Computed values

DFT-HSE06 gives Y4AuZn (space group P4/mmm) an incompressibility of 56 GPa. MACE-MPA-0 (machine-learned potential) predicts that Sc4Ir2Au (space group #166) has a G_VRH of 35.30 GPa, a Young's modulus E in the Hill approximation of 95.68 GPa, a single-crystal elastic constant C11 of 157.8 GPa, a single-crystal elastic constant C12 of 99.17 GPa, a single-crystal elastic constant C13 of 84.68 GPa and a single-crystal elastic constant C33 of 143.4 GPa.